Formula; Space group; System; Theory; Remark; Result
amorphous In-Zn-O with In:Zn = 5:1; -; "O atom (bonded to 4 In; 3.43 Å from the defect) at an O vacancy with one H 3.4 Å away (charge -1; as H on metal; the missing O was bonded to 3 In and 1 Zn; the metals nearest to the vacant site are In at 1.7 Å, In at 2.0 Å, In at 2.4 Å, In at 2.5 Å and Zn at 3.7 Å)"; r2SCAN; "not checked against measurements; a learned potential made the glass; the structure isn't a minimum in HSE06; it may ionize in a larger cell; metals trap two of the electrons, and in HSE06 such forms are almost never as stable as charge +1; without the cell's charged background, about 0.2 eV higher per unit of positive charge; with the core hole its sign may differ"; "initial-state ΔBE(O 1s) vs. the O mean in the defect-free film 0.34 eV; initial-state O 1s core-level binding energy shift relative to the same atom in the defect-free structure -0.17 eV"
hydroxylated m-ZrO2(001) [7.5 bridging OH nm⁻², 0.9 OH nm⁻² → F]; -; A = 1.07 nm² per surface cell; r²SCAN+rVV10; -; "E_VBM − E_vac for the upper half of the slab -7.23 eV; vacuum-referenced CBM projected on the upper half of the slab -2.83 eV"
HF-induced Si–N bond scission at the Si(OH)2-NH unit of the silicon nitride model ring Si(OH)2NH(SiH2NH) in water; -; with 3 extra water molecules treated explicitly, 1 mol L⁻¹ etchant, direct pathway involving no adduct; ωB97M-V/SMD//B3LYP-D4; "this method missed its lab check; ωB97M-V's Si-N barriers are far below those from measured etch rates"; "free energy of activation ΔG_act (25 °C, max. rise from reactants or any prior minimum) 20.8 kJ mol⁻¹; common logarithm of the transition-state theory (TST) rate per bond per second in 1 molar etchant at 25 °C 9.2"
wurtzite AlN; P63mc; Sc on Al's site next to a vacancy of Al, net spin 2 μB at charge +1 and 3 μB at charge 0, in a metastable form at charge 0; HISS; "the spin is unsure; may be a broken-symmetry spin state; the pair isn't bound at some charges"; "ΔQ (+1/0) 1.60 amu^½ Å; largest atom displacement on changing charge state, +1/0 0.17 Å"
the reaction O3* → O2* + O* on Rh(111) precovered with 9.9 CO per nm²; -; 1.01 nm² cell; optB88-vdW//rev-vdW-DF2; "the same calculation in rev-vdW-DF2 missed its lab check on clean surfaces' barriers; it may split as it lands"; reaction barrier measured from the adsorbed reactant 0.00 eV
orthorhombic GeSe; -; Ag_Ge; r²SCAN+rVV10; -; "Ag–Se nearest-neighbour bond length for charge -1 2.77 Å; Δr(Ag) from the lattice site, q = -1 0.72 Å"
alpha-AlF3 (01-12), 5-fold coordinated site; -; ligand transfer F* + B(CH3)3 → CH3* + BF(CH3)2, which hands CH3 to a top Al atom (originally bonded to 5 F), A = 1.92 nm² per surface cell; transition-state theory on r²SCAN+rVV10; "this method missed its lab check on barriers; the products lie above the transition state"; "log10 of the first-order rate constant in s⁻¹ for reaction of the adsorbed reactant at 150 °C 4.8; log10 of the first-order rate constant in s⁻¹ for reaction of the adsorbed reactant at 250 °C 6.3; log10 of the first-order rate constant in s⁻¹ for reaction of the adsorbed reactant at 350 °C 7.3"
substitutional Sn atom in the top layer of Ru(10-11); -; -; rev-vdW-DF2; this method missed its lab check on pure metals; "E_f(Sn_Ru) with μ_Sn from solid α-Sn and μ_Ru from solid Ru -1.92 eV; energy of the impurity at this site relative to the same kind of site 4.4 Å deep (negative means more stable here) -2.70 eV"
La2Hf2O7 in the amorphous state; -; reaction La-O + H2O → La-OH + H-O of one molecule with one La-O bond, minimum encountered when sampling such bonds; r²SCAN+rVV10; "this method missed its lab check on reaction energies; a learned potential made the glass; the search is unsure in glasses with a metal; the attacked bond doesn't fully break; the energy may include a settling of the glass"; product-state energy with the free molecule plus empty glass as the zero of energy (negative = more stable) -1.83 eV
alpha-cristobalite SiO2 (101) surface carrying 4.9 × 10¹⁴ single silanols/cm²; -; band of the O-H stretch of hydrogen-bonded OH bonded to Hf and Si (one mode per cell) at the reacting site after the step Ge-O-H* + HfCl4 → Ge-O-HfCl3* + HCl (earlier: GeCl4 binds at O-H and loses Cl as HCl, then H2O replaces the grafted group's Cl with OH, releasing HCl (three times)), A_cell = 1.6 nm²; r²SCAN+rVV10; "not checked against measurements; the product may have lower forms"; infrared band strength per cell for out-of-plane polarisation 0.7 km/mol
clean monoclinic HfO2(-111) surface; -; one impact of a neutral 50 eV Kr atom, incidence along the surface normal, impact parameter 0.80 Å with respect to O at 1.2 Å depth and 1.59 Å with respect to Hf at 1.2 Å depth, surface temperature 0 K, depth counted downward from the top host atom; r²SCAN molecular dynamics; one trajectory, not a mean; "nearest-neighbor distance dNN of the projectile at 1.2 fs 3.80 Å; nearest-neighbor distance dNN of the projectile at 7.3 fs 3.30 Å; nearest-neighbor distance dNN of the projectile at 13.3 fs 2.87 Å; nearest-neighbor distance dNN of the projectile at 19.4 fs 2.39 Å; nearest-neighbor distance dNN of the projectile at 25.7 fs 1.89 Å; nearest-neighbor distance dNN of the projectile at 33 fs 1.78 Å"
anatase TiO2 with 3 B for Ti and 1 interstitial B in 16 formula units; -; lowest arrangement found, stress-free, space group P1, the ideal anatase cell's axes a ≤ b, single domain at 0 K and fixed strain; LDA; the same calculation in r2SCAN+rVV10 missed its lab check; "mean static dielectric constant ε0 26.0; total (electronic + ionic) dielectric constant along a 31.5; static permittivity in the b direction 26.1; εc(0) 20.4"
reactant complex of the gas-phase reaction MoOCl4 + Si(OH)3(Si(OH)3) → MoO(Si(OH)3)Cl3 + SiCl(OH)3; -; "singlet; second reactant: a molecular model of an oxygen vacancy, which is an Si-Si bond; surface modeled: silica"; ωB97X-D3(BJ); -; "Mo-Cl bond length (bond that breaks during the reaction) 2.31 Å; Mo-Cl Mayer bond order (bond broken by the reaction) 1.02; interatomic distance for the Si–Si bond that undergoes cleavage 2.32 Å; Mayer bond order of the Si-Si bond cleaved in the reaction 0.88; d(Mo–Si) for the bond formed by the reaction 3.73 Å; Mo-Si Mayer bond order (bond formed by the reaction) 0.00"
the reaction Si2H6* → SiH3SiH2* + H* on Mo(110) precovered with 7.1 F per nm²; -; 1.12 nm² cell; rev-vdW-DF2; "this method missed its lab check on clean surfaces' barriers; the layer rearranges into a higher form than its reference, and a lower one may exist; an adsorbate has partly split"; activation barrier for the back reaction starting from separately adsorbed products 0.21 eV
As2Se3 in the amorphous state; -; one N2 molecule, guest in the most stable position of one cell, its centre 2.93 Å from the nearest atom of the empty glass, nearest guest–host pair N–Se at 3.33 Å; PBE0-D3(BJ) on r²SCAN+rVV10 geometries; "not checked against measurements; a learned potential made the glass"; ΔE_sol (free gas → dissolved state, negative if exothermic) -0.23 eV
the reaction SiH3Cl* → SiH2Cl* + H* on Si-terminated tetragonal MoSi2(112) precovered with 3.6 (Cp) per nm²; -; 1.65 nm² cell; RPBE//rev-vdW-DF2; "the layer rearranges into a higher form than its reference, and a lower one may exist; the search may have missed a lower arrangement of the layer; the clean surface's cell may differ in width; it binds differently on the clean surface"; ΔEa,app (covered − clean), with gas-phase reference states 1.13 eV